First-principles data

Crystal, System, Theory, Remark, Result
T-phase (P42/nmc) ZrO₂ (110) film with 6 layers of metal ions and vacuum on both sides, "Miller indices refer to a 3.6 × 3.6 × 5.2 Å cell, 1 O per 26 Å² cell on each surface replaced by 2 F each", HSE06 on r2SCAN+rVV10 geometries, this method missed its lab check; it may have no barrier to the lower form; only metastable; the k-mesh can miss a band edge, ionisation energy from the bulk band edge (face with the higher vacuum level) 9.32 eV; bulk-referenced IP of the surface with the lower vacuum energy 9.26 eV
polar o-phase (Pca21) HfO₂ (100) film with 7 layers of metal ions and vacuum on both sides, "uncapped clean surfaces, c-axis polar", r2SCAN+rVV10, the same calculation in HSE06 missed its lab check; the k-mesh can miss a band edge, mean bulk-based ionization potential (IP) of the top and bottom surfaces 8.05 eV
a free-standing (010) film of 6 cation layers cut from polar orthorhombic (Pca21) Hf0.5Zr0.5O2, "polar axis c, Hf and Zr in alternate planes, with 1 × (O replaced by 2 Cl) on each face per 27 Å² cell", r2SCAN+rVV10, not checked against measurements; the k-mesh can miss a band edge, average ionization potential of the two surfaces 7.77 eV; mean electron affinity of the two faces 4.34 eV; calculated bandgap energy (counting any surface states) 3.43 eV